When half-Heusler MgPtSb is calculated with DFT-r2SCAN, the minimum plasma energy over polarizations is 6.26 eV, the flat-surface absorptance averaged over the solar spectrum is 40 %, the −Re(ε)/Im(ε) at a wavelength of 300 nm is 0.00, the reflectance at 300 nm is 39 % and the visible light transmittance of a film 10 nm thick is 73 %.

We ran r²SCAN+rVV10 on trigonal HfTiCCl2 [P3m1] and found that its minimum plasma energy over polarizations is 0.19 eV, its flat-surface absorptance averaged over the solar spectrum is 54 %, its −Re(ε)/Im(ε) at a wavelength of 633 nm is 0.00, its reflectance at 633 nm is 34 % and its 633 nm reflectivity contrast between light polarizations is 5 points.

When hexagonal LuPdPb intermetallic [P-62m] (wavelength: 633, thickness: 10) is calculated with DFT-PBE, the minimum plasma energy over polarizations is 1.99 eV, the reflectance at 633 nm is 57 %, the −Re(ε)/Im(ε) at a wavelength of 633 nm is 0.07, the lightness L* is 77, the colour coordinate a* is 4 and the yellowness (b*) is 2.

When tetragonal Li16In2S7 (lithium indium sulfide) [I4/mmm] (wavelength: 633, thickness: 10) is calculated with DFT-r2SCAN, the minimum plasma energy over polarizations is 0.00 eV, the second-largest principal plasma energy ħω_p as a fraction of the largest is 1, the transparency bandwidth above the lowest plasmon energy is 0.00 eV, the reflectance at 633 nm is 37 %, the −Re(ε)/Im(ε) at a wavelength of 633 nm is 0.00 and the lightness L* is 56.

We ran DFT-PBEsol on cubic Ti3As (titanium arsenide) [Pm-3n] (wavelength: 800, thickness: 10) and found that its minimum plasma energy over polarizations is 4.10 eV and its spectral bandwidth of optical hyperbolicity is 0.00 eV.

We ran DFT-PBE on SrGa3Si [I4mm] (wavelength: 800, thickness: 10) and found that its minimum plasma energy over polarizations is 2.56 eV, its reflectance at 800 nm is 62 %, its −Re(ε)/Im(ε) at a wavelength of 800 nm is 0.00, its lightness L* is 83, its colour coordinate a* is 1 and its yellowness (b*) is -3.

When RbAuC4 [P6/mmm] (wavelength: 1064, thickness: 10) is calculated with DFT-PBE, the minimum plasma energy over polarizations is 0.50 eV, the transparency bandwidth above the lowest plasmon energy is 0.33 eV, the reflectance at 1064 nm is 60 %, the −Re(ε)/Im(ε) at a wavelength of 1064 nm is 2.46, the lightness L* is 58 and the colour coordinate a* is -1.

We ran DFT-PBE on tetragonal BaPd2Te2 (barium palladium telluride) [I4/mmm] (wavelength: 633, thickness: 10) and found that its minimum plasma energy over polarizations is 3.55 eV, its transparency bandwidth above the lowest plasmon energy is 0.00 eV, its reflectance at 633 nm is 32 %, its −Re(ε)/Im(ε) at a wavelength of 633 nm is 0.00, its lightness L* is 64 and its colour coordinate a* is -1.

When rhombohedral NaSn2As2 (sodium tin arsenide) [R-3m] is calculated with r²SCAN+rVV10, the minimum plasma energy over polarizations is 1.96 eV, the flat-surface absorptance averaged over the solar spectrum is 59 %, the −Re(ε)/Im(ε) at a wavelength of 1550 nm is 0.00, the reflectance at 1550 nm is 31 % and the 1550 nm reflectivity contrast between light polarizations is 2 points.

We ran DFT-r2SCAN on cubic HfB12 (hafnium boride) [Fm-3m] (wavelength: 633, thickness: 10) and found that its minimum plasma energy over polarizations is 6.75 eV, its transparency bandwidth above the lowest plasmon energy is 0.00 eV, its reflectance at 633 nm is 45 %, its −Re(ε)/Im(ε) at a wavelength of 633 nm is 0.70, its lightness L* is 55 and its colour coordinate a* is 19.

We ran DFT-PBEsol on cubic CaPd3P (calcium palladium phosphide) [Pm-3m] (wavelength: 800, thickness: 10) and found that its minimum plasma energy over polarizations is 3.42 eV, its second-largest principal plasma energy ħω_p as a fraction of the largest is 1, its reflectance at 800 nm is 37 %, its −Re(ε)/Im(ε) at a wavelength of 800 nm is 0.00, its lightness L* is 66 and its colour coordinate a* is -1.

When orthorhombic NaIrO3 (sodium iridium oxide) [Cmcm] is calculated with DFT-r2SCAN, the minimum plasma energy over polarizations is 0.37 eV, the flat-surface absorptance averaged over the solar spectrum is 63 % and the visible light transmittance of a film 200 nm thick is 8 %.

When rhombohedral Li2Au2Sn intermetallic [R-3m] (wavelength: 633, thickness: 10) is calculated with DFT-PBEsol, the minimum plasma energy over polarizations is 5.36 eV, the second-largest principal plasma energy ħω_p as a fraction of the largest is 1, the reflectance at 633 nm is 70 %, the −Re(ε)/Im(ε) at a wavelength of 633 nm is 0.86, the lightness L* is 82 and the colour coordinate a* is 3.

When orthorhombic SrCdC4 (strontium cadmium carbide) [Fmmm] (wavelength: 450, thickness: 10) is calculated with DFT-r2SCAN, the minimum plasma energy over polarizations is 1.41 eV, the second-largest principal plasma energy ħω_p as a fraction of the largest is 0.99, the reflectance at 450 nm is 46 %, the −Re(ε)/Im(ε) at a wavelength of 450 nm is 0.23, the lightness L* is 79 and the colour coordinate a* is -1.

We ran DFT-r2SCAN on cubic Mg5Pd4As3 (magnesium palladium arsenide) [P-43m] and found that its minimum plasma energy over polarizations is 3.46 eV, its flat-surface absorptance averaged over the solar spectrum is 41 %, its −Re(ε)/Im(ε) at a wavelength of 633 nm is 0.90, its reflectance at 633 nm is 68 % and its visible light transmittance of a film 10 nm thick is 47 %.

We ran DFT-r2SCAN on rhombohedral Li4H3 (lithium hydride) [R3m] and found that its minimum plasma energy over polarizations is 0.80 eV, its flat-surface absorptance averaged over the solar spectrum is 58 %, its −Re(ε)/Im(ε) at a wavelength of 633 nm is 0.00, its reflectance at 633 nm is 33 % and its visible light transmittance of a film 10 nm thick is 93 %.